Simulation summary

With r2SCAN+rVV10, we obtain for La5As4Se (Immm, no. 71) a plasma frequency of 2.90 eV, a root mean square (RMS) electron velocity on the Fermi surface of 6.45 ×10⁵ m/s, a ρ·λ of 38.8 ×10⁻¹⁶ Ω m², a lowest Drude plasma frequency of 2.68 eV, a largest principal value of ω_p of 3.10 eV and an electrical resistivity times electron mean free path (ρ·λ) for transport along the best axis of 33.6 ×10⁻¹⁶ Ω m².
Calculations on MgAg3Al2 (P4/mmm) with r²SCAN yield a plasma frequency of 6.76 eV, a root mean square (RMS) electron velocity on the Fermi surface of 11.3 ×10⁵ m/s, a ρ·λ of 13.2 ×10⁻¹⁶ Ω m², a lowest Drude plasma frequency of 6.23 eV, a largest principal value of ω_p of 7.01 eV and an electrical resistivity times electron mean free path (ρ·λ) for transport along the best axis of 12.1 ×10⁻¹⁶ Ω m².
With r²SCAN, we obtain for Y2Ru2Si2B (C2/m, no. 12) a plasma frequency of 3.06 eV, a root mean square (RMS) electron velocity on the Fermi surface of 4.25 ×10⁵ m/s, a ρ·λ of 24.0 ×10⁻¹⁶ Ω m², a lowest Drude plasma frequency of 2.06 eV, a largest principal value of ω_p of 3.51 eV and an electrical resistivity times electron mean free path (ρ·λ) for transport along the best axis of 19.0 ×10⁻¹⁶ Ω m².
With r²SCAN, we obtain for Sr3Pt2Zn9 (Immm, no. 71) a plasma frequency of 4.12 eV, a root mean square (RMS) electron velocity on the Fermi surface of 5.76 ×10⁵ m/s, a ρ·λ of 18.1 ×10⁻¹⁶ Ω m², a lowest Drude plasma frequency of 3.40 eV, a largest principal value of ω_p of 4.74 eV and an electrical resistivity times electron mean free path (ρ·λ) for transport along the best axis of 13.6 ×10⁻¹⁶ Ω m².
With r²SCAN, we obtain for Y4RhBi (P21/m, no. 11) a plasma frequency of 1.82 eV, a root mean square (RMS) electron velocity on the Fermi surface of 2.24 ×10⁵ m/s, a ρ·λ of 37.0 ×10⁻¹⁶ Ω m², a lowest Drude plasma frequency of 1.75 eV, a largest principal value of ω_p of 1.86 eV and an electrical resistivity times electron mean free path (ρ·λ) for transport along the best axis of 33.6 ×10⁻¹⁶ Ω m².
Calculations on Ce3Y2ThS6 (C2/m, no. 12) with r²SCAN yield a plasma frequency of 3.07 eV, a root mean square (RMS) electron velocity on the Fermi surface of 3.56 ×10⁵ m/s, a ρ·λ of 20.3 ×10⁻¹⁶ Ω m², a lowest Drude plasma frequency of 2.94 eV, a largest principal value of ω_p of 3.21 eV and an electrical resistivity times electron mean free path (ρ·λ) for transport along the best axis of 18.3 ×10⁻¹⁶ Ω m².
With r²SCAN, we obtain for Hf2NiSn (P21/m) a plasma frequency of 3.64 eV, a root mean square (RMS) electron velocity on the Fermi surface of 4.06 ×10⁵ m/s, a ρ·λ of 16.0 ×10⁻¹⁶ Ω m², a lowest Drude plasma frequency of 2.64 eV, a largest principal value of ω_p of 4.70 eV and an electrical resistivity times electron mean free path (ρ·λ) for transport along the best axis of 10.0 ×10⁻¹⁶ Ω m².
Calculations on pyrochlore iridate Eu2Ir2O7 with r²SCAN yield a plasma frequency of 1.20 eV, a root mean square (RMS) electron velocity on the Fermi surface of 0.72 ×10⁵ m/s, a ρ·λ of 41.1 ×10⁻¹⁶ Ω m² and a transport spin polarization P_t of -53 %.
Calculations on BaLaSn3 (Cmcm) with r²SCAN yield a plasma frequency of 2.25 eV, a root mean square (RMS) electron velocity on the Fermi surface of 3.77 ×10⁵ m/s, a ρ·λ of 40.5 ×10⁻¹⁶ Ω m², a lowest Drude plasma frequency of 1.48 eV, a largest principal value of ω_p of 3.03 eV and an electrical resistivity times electron mean free path (ρ·λ) for transport along the best axis of 22.9 ×10⁻¹⁶ Ω m².
With r2SCAN+rVV10, we obtain for Sr3Pa2PuAs6 (C2/m, no. 12) a plasma frequency of 0.91 eV, a root mean square (RMS) electron velocity on the Fermi surface of 1.19 ×10⁵ m/s, a ρ·λ of 88.0 ×10⁻¹⁶ Ω m², a lowest Drude plasma frequency of 0.83 eV, a largest principal value of ω_p of 1.03 eV and an electrical resistivity times electron mean free path (ρ·λ) for transport along the best axis of 69.8 ×10⁻¹⁶ Ω m².
With r²SCAN, we obtain for Ba2Ni5Ga4 (Fmmm) a plasma frequency of 2.75 eV, a root mean square (RMS) electron velocity on the Fermi surface of 3.03 ×10⁵ m/s, a ρ·λ of 22.0 ×10⁻¹⁶ Ω m², a lowest Drude plasma frequency of 2.15 eV, a largest principal value of ω_p of 3.51 eV and an electrical resistivity times electron mean free path (ρ·λ) for transport along the best axis of 14.5 ×10⁻¹⁶ Ω m².
Calculations on HfTi6Nb (Amm2, no. 38) with r²SCAN yield a plasma frequency of 1.59 eV, a root mean square (RMS) electron velocity on the Fermi surface of 1.32 ×10⁵ m/s, a ρ·λ of 29.6 ×10⁻¹⁶ Ω m², a lowest Drude plasma frequency of 1.43 eV, a largest principal value of ω_p of 1.82 eV and an electrical resistivity times electron mean free path (ρ·λ) for transport along the best axis of 21.4 ×10⁻¹⁶ Ω m².